Calculated properties

Task: estimate the r2SCAN meta-GGA result for the Sc–Cu complex (Sc_Hf–Cu_i) in monoclinic HfO2 (space group P2_1/c) (N↑ − N↓ equivalent to 0 μB at q = 0 and 1 μB at q = -1, higher-lying local minimum at q = 0) (remark: one charge is never the lowest (negative U); this method missed its lab check).
Answer: transition level above valence band (0/-1) 4.30 eV and transition level below conduction band (0/-1) 0.28 eV

Q: What does r²SCAN+rVV10 with HSE06 band edges give for Ti on Bi's site in rhombohedral Bi2Te3 (space group R-3m) (remark: spin-orbit coupling matters here, and is left out; less sure for a partly filled d or f shell; this method missed its lab check)?
A: The transition level above valence band (+1/0) is 0.52 eV and the transition level below conduction band (+1/0) is 0.32 eV.

Task: estimate the r²SCAN with HSE06 band edges result for a Ru atom occupying a Zn lattice site in ordered Mg0.125Zn0.875Se (space group F-43m) (atomically ordered alloy, substitution at the 4b Wyckoff site, 4 neighbouring Se atoms, average site–Se distance 2.47 Å) (remark: less sure for a partly filled d or f shell; the host's gap may be too narrow).
Answer: transition level above valence band (+2/+1) 0.60 eV, transition level below conduction band (+2/+1) 1.90 eV, transition level above valence band (+1/0) 1.07 eV, transition level below conduction band (+1/0) 1.43 eV, transition level above valence band (0/-1) 1.86 eV and transition level below conduction band (0/-1) 0.64 eV

Q: What does DD-r²SCAN give for a Ru interstitial in 4H-SiC (N↑ − N↓ equivalent to 1 μB at q = +1 and 0 μB at q = 0, higher-lying local minimum at q = 0) (remark: one charge is never the lowest (negative U))?
A: The transition level above valence band (+1/0) is 2.80 eV and the transition level below conduction band (+1/0) is 0.71 eV.

Q: What does DD-RSH-CAM give for a Rh atom occupying an Al lattice site in ordered Ga0.25Al0.75P (space group P-43m) (chemically ordered alloy) (remark: less sure for a partly filled d or f shell; a charge may not be stable)?
A: The transition level above valence band (+2/+1) is 0.23 eV, the transition level below conduction band (+2/+1) is 2.23 eV, the transition level above valence band (-1/-2) is 2.43 eV and the transition level below conduction band (-1/-2) is 0.03 eV.

Q: What does HSE06 hybrid DFT give for the Ti–vacancy complex (Ti_In–V_In) in bixbyite In2O3 (first In site 6-coordinate by O, mean 2.18 Å, second In site 6-coordinate by O, mean 2.19 Å, spin-only moments 1 μB (charge -1) and 0 μB (charge -2), charge -1 in a higher-lying local minimum) (remark: one charge is never the lowest (negative U))?
A: The transition level above valence band (-1/-2) is 1.46 eV and the transition level below conduction band (-1/-2) is 1.14 eV.

Task: estimate the r2SCAN meta-GGA result for a native Si interstitial in diamond cubic Si (μ_tot(q = +2) = 0 μB, μ_tot(q = +1) = 1 μB) (remark: one charge is never the lowest (negative U); this method missed its lab check).
Answer: transition level above valence band (+2/+1) 0.41 eV and transition level below conduction band (+2/+1) 0.36 eV

Q: What does r2SCAN meta-GGA give for the Zn–vacancy complex (Zn_Ga–V_P) in zinc-blende GaP (global-minimum configuration found for each charge state) (remark: not checked against measurements)?
A: The transition level above valence band (0/-1) is 1.21 eV, the pressure coefficient of the transition level's height above the valence band (0/-1) is -26 meV/GPa and the pressure coefficient of the transition level's depth below the conduction band (0/-1) is 7 meV/GPa.